Simulation summary

When the etch step (*Si)2(*SiH)SiF + HF(g) + HF(g) → (*Si)2SiF2 + *SiH2 + HF(g) (HF breaking the Si-Si dimer bond, with a second HF as the proton's relay) on Si(100) 2×1 with both atoms of every dimer bearing one H (in-plane supercell area: 1.18 nm2) is calculated with HSE06-D3(BJ)//r2SCAN+rVV10 (remark: r2SCAN+rVV10 missed its lab check on barriers; other bonds change too), the reverse barrier (from the adsorbed products) is 0.71 eV. When the etch step (*O)SiF3 + HF(g) + H2O(g) → *OH + H2O(g) + SiF4(g) (HF breaking the last Si-O back bond, with H2O as the proton's relay; once the site has reacted with 1 HF) on α-quartz SiO2(0001) with 9.7 F per nm² (1.44 nm² cell) is calculated with HSE06-D3(BJ)//r2SCAN+rVV10 (remark: r2SCAN+rVV10 missed its lab check on barriers; a higher saddle may lie on the way; the saddle covers only a later part of the step; the saddle covers only part of the step), the reverse barrier (from the adsorbed products) is 1.48 eV. When an Ga3≡N• dangling bond near the Si3N4/polar Al0.25Ga0.75N interfaces (0.9 Å into the Al0.25Ga0.75N from interface 2, the N face, (000-1), of Al0.25Ga0.75N against Si3N4, total charge 0, reaction: N• + H2 → N-H + H) is calculated with HSE06 (remark: one path at one site in one model; the released atom ends up bonded, not free; not checked against measurements), the reverse barrier is 1.18 eV. When the reaction O-GaMe2* + O → O-GaMe(CH2)* + OH (hydrogen abstraction by a radical; following O-H* + GaMe3 → O-GaMe2* + CH4; the grafted Ga is bonded to one O and one OH of the surface) on hydroxylated beta-Ga2O3 (010) surface with 5.8 terminal and 5.8 bridging OH groups per square nanometre (1.37 nm² simulation cell) is calculated with rev-vdW-DF2//r2SCAN+rVV10 (remark: not checked against measurements; a spin crossing wasn't calculated; its electronic state is in doubt), the reverse barrier (from the adsorbed products) is 0.66 eV and the overall barrier (largest rise from any state to a later one, desorption included) is 0.83 eV.